Simulation summary

Formula; Symmetry; System; Method; Remark; Result
VNbN2; #44; -; DFT-PBEsol; -; "a 2.846 Å; b-axis length 5.490 Å; c 4.903 Å; D_calc 7.451 g/cm3; avg. NN distance rNN 2.117 Å; shortest nearest-neighbor distance 2.115 Å"
(10-10)-oriented TiLiRb2Cl6 surface; #164; 18.1 Å thick film; hybrid DFT (HSE06); -; ionisation energy 5.26 eV
PdSe; P42/mmc; (101) surface, 6.3 Å film; r2SCAN+SOC; -; CBM depth below vacuum 4.87 eV
(10-10)-oriented W3V3Ge2 surface; #155; 3.9 Å thick film; hybrid DFT (HSE06); doubtful: it includes the strain energy of another functional's geometry; γ_surf 2.66 J m⁻²
(001)-oriented β-bismuth ferrite surface; -; 5.4 Å thick film; DFT-PBEsol; not the ground state; ionisation energy 3.70 eV
Ti2Hf4CN5; #156; neutral vacancy on the N sublattice (site 1 of 5), 48-atom supercell; DFT-PBEsol; -; density of states N(E) averaged over approximately EF ± 0.4 eV 0.321 states/eV per atom
Cs3Bi2; C2/c; Sn substituting for Bi, 12.5% Sn; WC; -; density of states N(E) averaged over approximately EF ± 0.4 eV 0.858 states/eV per atom
TiZr3Mg4O12; #2; -; hybrid DFT (HSE06); doubtful: the cell and its end members may not have kept one structure; alloy formation enthalpy from the Pnma parent compounds MgTiO3 and MgZrO3 9.860 meV atom⁻¹
AlPtCoMn; #216; neutral Al-on-Mn antisite, pure-element reservoirs, 32-atom supercell; N12; doubtful: it includes the strain energy of another functional's geometry; E_form -1.11 eV
Pt4La2GeSi3; #115; neutral vacancy on the Pt sublattice (site 2 of 3), 30-atom supercell; DFT (r2SCAN); -; density of states N(E) averaged over approximately EF ± 0.4 eV 0.443 states/eV per atom
(11-20)-oriented Hg3MgSeTe3 surface; #160; 11.3 Å thick film; PET-OMAD-S (machine-learned potential); -; γ_surf 0.20 J m⁻²
Al3In4As4Sb3; #44; neutral vacancy on the As sublattice (site 3 of 4), pure-element reservoirs, 28-atom supercell; SevenNet-l3i5 (machine-learned potential); -; E_form 1.78 eV
Fe2P-type Pt2Ge; P-62m; -; DFT (LDA); -; density of states N(E) averaged over approximately EF ± 0.4 eV 0.257 states/eV per atom
ReSrBa2O6; #148; neutral Sr-on-Ba antisite, 30-atom supercell; DFT-PBEsol; doubtful: the moment doesn't fit the electron count, so bands are partly filled on this k-mesh; "density of states N(E) averaged over approximately EF ± 0.4 eV 0.474 states/eV per atom; spin polarization near the Fermi level 26.07 %; net μ_spin per cell 1.775 μ_B; highest spin moment of any atom 0.345 μ_B"
MnAl5; P21/m; neutral Al vacancy (site 4 of 4), 36-atom cell; DFT (LDA); -; "density of states N(E) averaged over approximately EF ± 0.4 eV 0.485 states/eV per atom; spin polarization near the Fermi level -27.36 %; net μ_spin per cell 10.13 μ_B; highest spin moment of any atom 2.279 μ_B"
Chevrel-phase Mo6YSe8; -; P-for-Se substitution (next to 3 Mo and 1 Y), 1-in-16 replacement; DFT (r2SCAN); -; density of states N(E) averaged over approximately EF ± 0.4 eV 0.327 states/eV per atom
ScZrCu4Ga2; P-6m2; (11-20) surface, 8.3 Å film; hybrid DFT (HSE06); -; vacuum work function 4.27 eV
SrOsO3; C2/m; (001) surface, 12.3 Å film; r2SCAN+rVV10; -; CBM depth below vacuum 4.15 eV
InCu3Ga4O8; Pmm2; neutral O vacancy (site 2 of 4), 32-atom cell; DFT (r2SCAN); -; "average nearest-neighbor outward relaxation at the defect site -0.040 Å; largest displacement magnitude among host-lattice atoms 0.152 Å"
HgCu2O4; #141; -; DFT (r2SCAN); -; "calculated largest energy gap near the Fermi level 0.684 eV; calculated electronic gap between occupied and empty levels 0.684 eV"
(001)-oriented IrTa surface; #141; 10.4 Å thick film; mBEEF; doubtful: it includes the strain energy of another functional's geometry; γ_surf 2.90 J m⁻²
InSe2; -; ultrathin sheet; MS0; -; CBM depth below vacuum 4.84 eV
Ca8As5S; #82; Sb-for-As substitution (site 2 of 2), 1-in-10 replacement; SevenNet-0 (machine-learned potential); -; ΔE_sub 0.52 eV
Bi2Pb2S3Po2; #164; Sb-for-Po substitution, 1-in-8 replacement; hybrid DFT (HSE06); doubtful: it includes the strain energy of another functional's geometry; ΔE_sub 1.21 eV
MoCaSiO5; #15; In-for-Si substitution, 1-in-4 replacement; DFT-PBEsol; -; "net μ_spin per cell 7 μ_B; highest spin moment of any atom 1.051 μ_B"
scandium thiophosphate; -; Pb-for-Sc substitution in a sheet, 1-in-6 replacement; optPBE-vdW; doubtful: it includes the strain energy of another functional's geometry; ΔE_sub 4.79 eV
Sr6TeS4Se; #12; -; DFT (r2SCAN); -; "harmonic mean of the directional hole effective masses 0.546 m_0; alloy formation enthalpy from the C2/m parent compounds Sr6S5Se and Sr6Te5Se 28.48 meV atom⁻¹"
(110)-oriented AlCo2Si surface; #225; 5.9 Å thick film; BEEF-vdW; -; "density of states N(E) averaged over approximately EF ± 0.2 eV 0.636 states/eV per atom; spin polarization near the Fermi level -0.83 %; highest spin moment of any atom 0.024 μ_B"
AlCu2Ti; #99; neutral vacancy on the Ti sublattice (site 3 of 3), pure-element reservoirs, 48-atom supercell; DFT (LDA); doubtful: it includes the strain energy of another functional's geometry; E_form 3.26 eV
WTa3S7Se; #8; Cl-for-S substitution (site 2 of 7), 1-in-21 replacement; r2SCAN+D3(BJ); -; "a 5.710 Å; b-axis length 3.297 Å; c 24.68 Å; mean dopant–neighbour distance over the 3 closest atoms 2.538 Å; relative change in volume per atom 0.024 %"
Ta3NbCo8; P-4m2; neutral Ta vacancy (next to 12 Co, 2 Nb and 2 Ta), 24-atom cell, from the pure elements; PET-OMat-S (machine-learned potential); -; E_form 2.43 eV
(110)-oriented Ti3NSe surface; #63; 9.2 Å thick film; mBEEF; -; density of states N(E) averaged over approximately EF ± 0.2 eV 0.558 states/eV per atom